Computed values

Q: What does RPBE give for a phosphorus adatom on cobalt (0001)?
A: The shortest adatom–Co bond length at the saddle point of the hop with the lowest activation energy is 2.14 Å, the perpendicular height at the transition state for the most favourable hop, referenced to the clean surface's highest atom is 1.64 Å, the Bader charge at the saddle point of the lowest-barrier hop is -0.33 e and the abs(ms) of the adatom from Hirshfeld partitioning, saddle point of the lowest-barrier hop is 0.05 μ_B.